DFT results

Compound, Space group, System, Functional, Remark, Result, experimental value
CdAl2O4, P-42m, -, MS2, doubtful, hole conductivity effective mass (directional harmonic mean) 4.365 m0, -
In2Ga5Sb7, R3m, -, r2SCAN, -, E_form -0.21 eV atom⁻¹, -
VGe, P213, -, PBEsol, -, mean atomic volume 14.0 Å^3/atom, -
Rh3P3I5Cl, P31m, -, r²SCAN+D3(BJ)-ATM+SOC, -, mean atomic volume 25.1 Å^3/atom, -
Ti2FeIr2PdAl2, P-4m2, ε_biax = -1% in the (001) plane, HSE12s, -, calculated energy band gap 0.00 eV, -
Na2N3I, P4/mbm, -, PBEsol, -, elastic tensor component C33 53.90 GPa; elastic tensor component C44 2.79 GPa; VRH Poisson's ratio 0.362, -
intermetallic Hf4Nb4ZnIn, Cmmm, -, PBEsol, -, bulk elastic modulus 133 GPa, -
beta-cristobalite SiO2, I-42d, ε_biax = +1.5% in the (110) plane, GW (G0W0@PBE), -, calculated energy band gap 8.82 eV, "unstrained SiO2 (quartz, P3121): band gap = 9.0 eV (approximate)"
cubic CsCdCl3, Pm-3m, "+4.5% biaxial strain in (001), no Poisson relaxation", PBEsol, -, softest optical mode frequency at q = 0 (negative if unstable) 35.66 1/cm, -
InB3P2As2, Amm2, -, HSE12s, doubtful, calculated energy band gap 0.50 eV, -
Zr6CN5, P-3m1, -, HSE06, -, mean atomic volume 12.0 Å^3/atom, -
intermetallic LaSn, Cmcm, -, MACE-MPA-0 (machine-learned potential), -, E_form -0.82 eV atom⁻¹, -